{"compound": "Cd-doped InSb (F-43m, 9.0×10²⁰ cm⁻³, 6.25% of In sites substituted)", "system": "ordered doping with neutral centers, lattice parameters constrained to undoped r2SCAN+rVV10 values, excluding spin-orbit coupling", "method": "HSE06 on r2SCAN geometries", "remark": "this method missed its lab check", "calculated shift in band-gap energy when the undoped host is given as many holes, balanced by a uniform negative background charge [eV]": -0.018, "blue shift of the absorption edge of the undoped host at the same hole concentration in jellium [eV]": 0.593, "optical mass m_opt with the acceptors replaced by host atoms and jellium at the same hole count [m_e]": 0.394, "unscreened plasma frequency ħω_p (undoped host, same hole density, compensating jellium) [eV]": 1.78}
{"compound": "beta-Ga2O3", "space_group": "C2/m", "system": "interstitial Si, charge +4, no free-carrier scattering, 1e20 defects/cm³, 300 K, relaxation-time approximation", "method": "r2SCAN + T-matrix and Boltzmann transport", "remark": "this method missed its lab check on dopants that give free carriers; the defect's scattering is probably a little low; rough, as a distortion around the defect is nearly unstable", "phonon frequency at 50% thermal conductivity accumulation [THz]": 2.1, "phonon mean free path (MFP) at which cumulative κ reaches 50% of the total [nm]": 35}
{"compound": "amorphous In-Zn oxide (In:Zn = 1:2)", "system": "O atom (neighbours Zn at 1.92 Å (which has 3 O), Zn at 1.93 Å (4 O), Zn at 1.97 Å (4 O), Zn at 2.13 Å (5 O); 3.31 Å from the defect) at an O vacancy (charge +2; the missing O was bonded to 1 In and 3 Zn; nearest metals Zn at 2.3 Å, In at 2.4 Å, Zn at 2.8 Å, Zn at 2.9 Å and Zn at 3.0 Å), 1 eV broadening, energy scale calibrated to ZnO's measured peak", "method": "r2SCAN with a full core hole", "remark": "such values missed their lab check; a learned potential made the glass", "onset energy of the oxygen K-edge NEXAFS spectrum at the 0.25 Mb level [eV]": 531.83, "O K-edge XAS centroid (528–548 eV) [eV]": 538.54, "O K-edge XANES peak energy (peak 1 of 3) [eV]": 535.5, "E_peak (O K-edge XAS, 2nd of 3 peaks) [eV]": 538.8, "hν at O K-edge XAS peak 3 of 3 [eV]": 544.6}
{"compound": "zinc blende gallium monoarsenide", "space_group": "F4̄3m", "system": "oxygen on the arsenic site adjacent to silicon on the gallium site, charge -1, spin 1/2, about Cs symmetry, nucleus: Ga with 4 As at 2.46 to 2.48 Å, 4.48 Å from the atom with the most spin, mean of 2 alike", "method": "DFT-HSE06", "remark": "this charge is never the stable one; the isotropic part lacks core polarization", "⁶⁹Ga isotropic hyperfine coupling [MHz]": 164, "Ga-69 dipolar hyperfine constant A_dip (A∥ = A_iso + 2A_dip) [MHz]": 5.77}
{"compound": "MgZnO2 (Pmc21) with Ce on 6.25% of the Zn sites (1.3×10²¹ cm⁻³)", "system": "ordered alloy, periodic array of neutral dopants, at the undoped r2SCAN lattice, no spin-orbit coupling", "method": "HSE06 on r2SCAN geometries", "remark": "not checked against measurements; unreliable, as the coarse k-mesh may polarize the carriers falsely", "magnetic moment per impurity atom [μ_B]": 1.03, "local magnetic moment of Ce [μ_B]": 0.93, "magnetic moment on the nearest neighbors of Ce [μ_B]": -0.03}
{"compound": "SiH₂Cl₂/H:4H-SiC(0001̄), with each top-layer C bonded to a single H", "system": "intact molecule, surface coverage 1.02 nm^-2", "method": "r2SCAN+rVV10", "q_ads (Bader, net) [e]": 0.00, "adsorption-induced change in vacuum level, ΔE_vac [eV]": -0.13}
{"compound": "an O vacancy near the interface of SiO2 on the polar faces of Al0.25Ga0.75N", "system": "5.9 Å into the amorphous SiO2 from interface 1, the metal face, (0001), of Al0.25Ga0.75N against SiO2, total charge 0, reaction: among the atoms of Si-Si + a free H atom, a step that forms Si-H", "method": "LC-ωPBE", "remark": "one path at one site in one model; not checked against measurements", "final-state energy relative to the neutral site and a free H atom [eV]": -3.23}
{"compound": "TaF* dissociation to Ta* + F* on Al-terminated Al₃Ta(110) at a preadsorbed C density of 9.3 nm⁻²", "system": "surface cell area 1.4 nm²", "method": "rev-vdW-DF2", "remark": "the layer has a lower arrangement that the search missed; the barrier may be too high, as the path starts above the reactants' lowest state; the saddle has no imaginary mode on a rigid slab; the surface itself rearranges; counts from the reactant's rearranged layer; the top may be too high, as its layer is in a higher form than the reactant's; the search may have missed a lower arrangement of the layer; may include a further rebuilding of the surface; the barrier may be too low, as DFT didn't follow the whole path", "Ta–F distance in the transition state, breaking bond [Å]": 3.64, "E_ZPE(TS) − E_ZPE(IS) [eV]": -0.01}
{"compound": "Hf₀.₇₅Zr₀.₂₅O₂:Ge (Pca2₁, Ge on 6.25% of cation sites)", "system": "stress-free, Hf₂₃Zr₇Ge₂O₆₄ SQS supercell, one configuration", "method": "r2SCAN+rVV10", "remark": "not checked against measurements", "calculated energy gap (counting any defect levels) [eV]": 4.5}
{"compound": "second transition state in the aqueous cleavage of the Si-O bond of Si(NH2)3-OSiH3 (a cluster model of silicon oxynitride) by H2PO4⁻", "system": "3 further explicit waters, etchant at 1 mol/L, associative path; at this point: H transfer", "method": "ωB97M-V/SMD//B3LYP-D4", "Wiberg bond index (WBI) for the Si-O bond to the departing group": 0.69, "IAO atomic charge at the Si centre [e]": 1.78, "IAO partial charge of the leaving oxygen atom [e]": -1.01}
{"compound": "3C-gallium monophosphide", "system": "magnesium on the gallium site adjacent to oxygen on the phosphorus site, charge 0, atom: O with 1 Mg at 2.10 Å and 3 Ga at 2.13 to 2.14 Å, part of the defect", "method": "PBEsol ΔSCF on r2SCAN geometries", "remark": "such values missed their lab check; one k-point can split like atoms by about 0.3 eV", "O 1s core-level binding energy shift relative to substitutional O on the P site in charge state +1 [eV]": 0.08}
{"compound": "Se vacancy with added NH near the interface of amorphous HfO2 on monolayer WSe2", "system": "interface 1, 1.6 Å deep in the monolayer WSe₂", "method": "HISS", "remark": "one site in one model; one charge is only metastable; the same calculation in HSE06 missed its lab check", "thermodynamic charge transition level ε(0/-1) relative to the valence band maximum of monolayer WSe₂ [eV]": 2.04}
{"compound": "α-cristobalite SiO2(101) with 4.9 single silanols per nm²", "system": "band of the O-H stretch of weakly hydrogen-bonded OH bonded to Si (one mode per cell) at the reacting site after the step O-HfCl3* + MeNH2 → O-HfCl2(NHMe)* + HCl (earlier: HfCl4 binds at O-H and loses Cl as HCl), 1.6 nm² cell", "method": "r2SCAN+rVV10", "remark": "such values missed their lab check in r2SCAN+rVV10; the product may have lower forms", "harmonic vibrational frequency [cm⁻¹]": 3794, "vibrational wavenumber in the harmonic approximation with hydrogen exchanged for deuterium [cm⁻¹]": 2764}
{"compound": "hafnium(IV) sulfide", "space_group": "P3̄m1", "system": "1T polytype, pulled in tension in the [101̄0] direction, other stresses relaxed", "method": "optB88-vdW", "true stress at 1% tensile strain [GPa]": 1.32, "true stress at 2.5% tensile strain [GPa]": 3.23, "true stress at 5% tensile strain [GPa]": 6.16, "true stress at 7.5% tensile strain [GPa]": 8.80, "true stress at 10% tensile strain [GPa]": 11.1, "true stress at 12.5% tensile strain [GPa]": 13.1}
{"compound": "ferroelectric orthorhombic hafnium(IV) oxide", "system": "lanthanum on the hafnium site, spin state with total moment 3 μB for defect charge +2 and 2 μB for defect charge +1", "method": "HISS + one-dimensional multiphonon theory with HSE06 coupling", "remark": "the same atoms are lower as another defect; the spin is unsure; the carrier changes its orbital on the way; from an extrapolated curve; such values missed their lab check badly, and real capture can be far faster", "direct MPE hole capture cross section at 300 K (initial charge +1) [cm²]": 5.4e-17}
{"compound": "a single Zr adatom at a B step (with a triangular microfacet) of Ru(0001)", "method": "transition-state theory on PBEsol", "remark": "the same calculation in r2SCAN+rVV10 missed its lab check on barriers", "interlayer mass-transport rate per path, hopping mechanism, downward, at 25 °C [s⁻¹]": 6e-05, "interlayer mass-transport rate per path, hopping mechanism, downward, at 100 °C [s⁻¹]": 0.13, "interlayer mass-transport rate per path, hopping mechanism, downward, at 250 °C [s⁻¹]": 820, "interlayer mass-transport rate per path, hopping mechanism, downward, at 400 °C [s⁻¹]": 110000}